Simulation summary

1. HfIn3 (I4/mmm): DFT-r2SCAN shortest Hf–In bond length 3.00 Å, shortest In–In bond length 3.00 Å